Calculated properties

When Cs4CdGa12Bi6P4 (I-43m, cubic) is calculated with r2SCAN meta-GGA (remark: with spin-orbit coupling), the decomposition energy (negative if stable) is 43 meV atom⁻¹.